DFT results

At the optB88-vdW level, Pt substituting for Ru (4-fold site) in Y3Ru3Ga8 (C2/m) (1 in 6) (remark: doubtful: it includes the strain energy of another functional's geometry) shows a substitution energy E_sub of -1.3 eV.

At the PET-OMat-S (machine-learned potential) level, a silicon-for-sulfur substitution in GeS₂ (germanium disulfide) (No. 122) (1-in-20 replacement) shows a substitution energy E_sub of 2.3 eV.

At the r²SCAN+rVV10 level, a phosphorus-for-nitrogen substitution in Ba₂RhAgN (No. 123) (1-in-6 replacement) shows a substitution energy E_sub of 0.1 eV.

At the PET-OMat-S (machine-learned potential) level, an iron-for-vanadium substitution (site 1 of 2) in TaWV₂S₈ (No. 25) (1-in-4 replacement) (remark: doubtful: it includes the strain energy of another functional's geometry) shows a substitution energy E_sub of 1.3 eV.

At the PBEsol level, Ti substituting for Si in hexagonal WSi2 (P6222) (1 in 18) shows a substitution energy E_sub of 0.4 eV.

At the HSE06 level, Hf substituting for Zr (8-fold site) in Zr4MnRh3 (P4/mmm) (1 in 16) shows a substitution energy E_sub of -0.2 eV.

At the PET-OMat-S (machine-learned potential) level, Mo substituting for Nb in Nb2Cr3Fe (R-3m) (1 in 8) shows a substitution energy E_sub of 0.4 eV.

According to PBEsol, a chlorine-for-oxygen substitution in Cs₂KIrO₆ (No. 225) (1-in-24 replacement) (remark: doubtful) has a substitution energy E_sub of -0.5 eV.

According to r²SCAN+rVV10, a selenium-for-oxygen substitution (2-fold site) in Ba₃CaGe₂O₈ (No. 164) (1-in-16 replacement) (remark: doubtful: it includes the strain energy of another functional's geometry) has a substitution energy E_sub of 3.1 eV.

According to AM05, an antimony-for-tellurium substitution in CsRbHgTe (No. 216) (1-in-8 replacement) (remark: doubtful: it includes the strain energy of another functional's geometry) has a substitution energy E_sub of 2.3 eV.

At the mBEEF level, a boron-for-carbon substitution in HfZrCN (No. 119) (1-in-8 replacement) (remark: doubtful: it includes the strain energy of another functional's geometry) shows a substitution energy E_sub of 0.9 eV.

According to AM05, a carbon-for-phosphorus substitution in Cs₂PtP₂ (No. 15) (1-in-12 replacement) (remark: doubtful: it includes the strain energy of another functional's geometry) has a substitution energy E_sub of 3.4 eV.

According to r²SCAN+SOC, a niobium-for-tantalum substitution in Ta₄CuGa (No. 124) (1-in-16 replacement) (remark: doubtful: it includes the strain energy of another functional's geometry) has a substitution energy E_sub of 0.0 eV.

According to r2SCAN, a selenium-for-arsenic substitution in Cu₃AsS₄ (No. 121) (1-in-4 replacement) has a substitution energy E_sub of 1.7 eV.

At the r2SCAN level, a copper-for-cobalt substitution (next to 5 Co, 2 Nb and 6 Ti) in Ti₅NbCo₆ (No. 12) (1-in-12 replacement) shows a substitution energy E_sub of 0.5 eV.

At the HSE06 level, a hafnium-for-aluminum substitution in CsCl-type ruthenium aluminide (1-in-16 replacement) shows a substitution energy E_sub of -0.5 eV.

According to HSE06, a hafnium-for-tantalum substitution (14-fold site) in Ta₈V (No. 139) (1-in-24 replacement) (remark: doubtful: it includes the strain energy of another functional's geometry) has a substitution energy E_sub of 0.4 eV.

At the HSE06 level, an indium-for-cadmium substitution in Ba₂Cd (No. 139) (1-in-9 replacement) shows a substitution energy E_sub of -0.4 eV.

At the PBEsol+D3 level, an indium-for-germanium substitution (next to 1 Al and 3 Ge) in AlGeP (No. 156) (1-in-8 replacement) (remark: doubtful: it includes the strain energy of another functional's geometry) shows a substitution energy E_sub of 1.0 eV.

At the r2SCAN level, an indium-for-molybdenum substitution in ZrMo₂VS₈ (No. 44) (1-in-4 replacement) (remark: doubtful: it includes the strain energy of another functional's geometry) shows a substitution energy E_sub of 4.4 eV.

At the mBEEF level, P substituting for S (site 2 of 3) in SnPtS3Te (P3m1) (1 in 12) (remark: doubtful: it includes the strain energy of another functional's geometry) shows a substitution energy E_sub of 0.8 eV.

At the r2SCAN level, a tin-for-silicon substitution (site 3 of 3) in Ca₄Au₅Si₃ (No. 8) (1-in-9 replacement) shows a substitution energy E_sub of -0.1 eV.

According to HSE06, a sodium-for-strontium substitution (next to 3 Au and 4 Cu) in Sr₂AuCu (No. 11) (1-in-16 replacement) has a substitution energy E_sub of 0.7 eV.

According to LDA, an arsenic-for-tellurium substitution (site 2 of 3) in Mg₃Cd₂ZnTe₆ (No. 115) (1-in-24 replacement) (remark: doubtful: it includes the strain energy of another functional's geometry) has a substitution energy E_sub of 1.7 eV.

According to PET-MAD-S 1.6 (machine-learned potential), a gallium-for-germanium substitution in TiCoGe (No. 62) (1-in-8 replacement) has a substitution energy E_sub of 0.6 eV.

At the r2SCAN level, an antimony-for-phosphorus substitution in Sc₂PAs (No. 166) (1-in-13 replacement) shows a substitution energy E_sub of 1.6 eV.

According to HSE06, Ir substituting for Ru in Ti4RuAlN2 (P-6m2) (1 in 4) has a substitution energy E_sub of -0.8 eV.

At the GAM level, a gallium-for-zinc substitution (site 2 of 2) in Cd₂Hg₃Zn₃Te₈ (No. 81) (1-in-6 replacement) (remark: doubtful) shows a substitution energy E_sub of 0.1 eV.

According to PBEsol, a nickel-for-platinum substitution (site 3 of 5) in Pt₇Cu₅ (No. 5) (1-in-21 replacement) has a substitution energy E_sub of 0.1 eV.

At the vdW-DF3-opt2 level, an iodine-for-tellurium substitution (site 2 of 2) in Ge₇S₃Se₂Te₂ (No. 1) (1-in-4 replacement) (remark: doubtful: it includes the strain energy of another functional's geometry) shows a substitution energy E_sub of 0.4 eV.

According to PET-OMAD-S (machine-learned potential), a tantalum-for-niobium substitution (site 3 of 3) in Nb₅V (No. 12) (1-in-20 replacement) has a substitution energy E_sub of 0.0 eV.

According to r²SCAN+D4, As substituting for Bi (next to 2 S and 4 Te) in Bi2Sb4STe8 (P1) (1 in 4) has a substitution energy E_sub of 0.8 eV.